Simulation summary

Calculations on the Cu overlayer formed on Rh(100) at T = 410 K and F = 0.05 ML s⁻¹ with PBE barriers and bonds in kinetic Monte Carlo yield a log10 of the islands per cm² of 12.04 and a seed left bare at 1 ML of 8.71 %.

Calculations on Cu(100) homoepitaxy at 380 K and a deposition rate of 1.5 ML/s with PBE barriers and bonds in kinetic Monte Carlo yield a log10 of the islands per cm² of 12.73 and a seed left bare at 1 ML of 8.64 %.

Calculations on Au/Pd(100) (ε = −2%, T = 330 K, F = 0.1 ML/s) with PBE barriers and bonds in kinetic Monte Carlo yield a log10 of the islands per cm² of 12.48 and a seed left bare at 1 ML of 3.04 %.

With PBE barriers and bonds in kinetic Monte Carlo, we obtain for Pd(100) homoepitaxy at 310 K and a deposition rate of 0.001 ML/s a log10 of the islands per cm² of 12.91 and a seed left bare at 1 ML of 15.9 %.

With PBE barriers and bonds in kinetic Monte Carlo, we obtain for the Pd overlayer formed on Rh(100) at T = 440 K and F = 0.1 ML s⁻¹ a log10 of the islands per cm² of 12.38 and a seed left bare at 1 ML of 11.0 %.